the gas-phase silylation Cu(acac)2 + SiH2Cl2 → Cu(SiHCl2)(acac) + Hacac (Hacac: acetylacetone (enol), acac: acetylacetonate) was studied in ωB97M-V//ωB97X-D3(BJ) (remark: not checked against measurements), where its activation enthalpy at 298 K (from separated reactants, doublet path) equals 141.8 kJ/mol. Within PW6B95-D3(BJ)//ωB97X-D3(BJ), the protonolysis reaction SiCl(CH3)3(g) + CH3SH(g) → Si(CH3)3(SCH3)(g) + HCl(g) (remark: the same calculation in ωB97M-V missed its lab check on activation energies) is found to have an activation enthalpy at 298 K (from separated reactants, singlet path) of 131.0 kJ/mol. the gas-phase ligand exchange Cu(P(CH3)3)(acac) + SiH2Cl2 → Cu(P(CH3)3)Cl + SiH2ClOC(CH3)(CHC(CH3)(O)) (acac: acetylacetonate) was studied in ωB97M-V//ωB97X-D3(BJ) (remark: not checked against measurements), where its activation enthalpy at 298 K (from separated reactants, singlet path) equals 2.8 kJ/mol. Within ωB97M-V//ωB97X-D3(BJ), the gas-phase oxidative addition Mo(EtCp)2 + CH3OH → MoH(CH3O)(EtCp)2 (remark: this method missed its lab check on activation energies) is found to have an activation enthalpy at 298 K (from separated reactants, triplet path) of 134.6 kJ/mol. Within PBE0-D3(BJ)//ωB97X-D3(BJ), the gas-phase abstraction step [Ni(dmap)2] + CH3 → [Ni(CH3N(CH3)CH2C(CH3)O)(dmap)] + CH4 (dmap: 1-dimethylamino-2-propoxide) (remark: the same calculation in ωB97M-V missed its lab check on activation energies) is found to have an activation enthalpy at 298 K (from separated reactants, doublet path) of 3.8 kJ/mol. Within PW6B95-D3(BJ)//ωB97X-D3(BJ), the protonolysis reaction Hf(OH)2Cl2(g) + H2O(g) → Hf(OH)3Cl(g) + HCl(g) (remark: the same calculation in ωB97M-V missed its lab check on activation energies; the saddle lies below the separated products) is found to have an activation enthalpy at 298 K (from separated reactants, singlet path) of 22.3 kJ/mol. the gas-phase protolysis Ta(CH3)2Cl2I + HI → Ta(CH3)Cl2I2 + CH4 was studied in CCSD(T)//ωB97X-D3(BJ) (remark: the same calculation in ωB97M-V missed its lab check on activation energies; its basis overbinds saddles with such heavy atoms, so the barrier is probably too low), where its activation enthalpy at 298 K (from separated reactants, singlet path) equals 28.9 kJ/mol. Within PW6B95-D3(BJ)//ωB97X-D3(BJ), the gas-phase oxidative addition of CH4 to the acetylacetonate complex Rh(C2H4)(acac), yielding RhH(C2H4)(acac)(CH3) (acac: acetylacetonate) (remark: the same calculation in ωB97M-V missed its lab check on activation energies; the saddle lies below the product) is found to have an activation enthalpy at 298 K (from separated reactants, singlet path) of -1.0 kJ/mol. Within PW6B95-D3(BJ)//ωB97X-D3(BJ), the gas-phase protolysis MnCp2 + CH3SH → Mn(CH3S)Cp + CpH (remark: the same calculation in ωB97M-V missed its lab check on activation energies; the saddle lies below the separated products; a ground state's spin is unsure) is found to have an activation enthalpy at 298 K (from separated reactants, sextet path) of 21.4 kJ/mol. Within PW6B95-D3(BJ)//ωB97X-D3(BJ), the homogeneous gas reaction in which NiCl2 and SiH(CH3)3 swap ligands to yield NiHCl and SiCl(CH3)3 (remark: not checked against measurements; the saddle lies below the separated products) is found to have an activation enthalpy at 298 K (from separated reactants, triplet path) of 29.5 kJ/mol. the homogeneous gas reaction in which SiF4 and BCl3 swap ligands to yield SiClF3 and BCl2F was studied in PBE0-D3(BJ)//ωB97X-D3(BJ) (remark: not checked against measurements), where its activation enthalpy at 298 K (from separated reactants, singlet path) equals 108.6 kJ/mol. the protonolysis reaction Sn(CH3O)3Cl(g) + CH3OH(g) → Sn(CH3O)4(g) + HCl(g) was studied in ωB97M-V//ωB97X-D3(BJ) (remark: this method missed its lab check on activation energies; the saddle lies below the separated products), where its activation enthalpy at 298 K (from separated reactants, singlet path) equals 38.1 kJ/mol.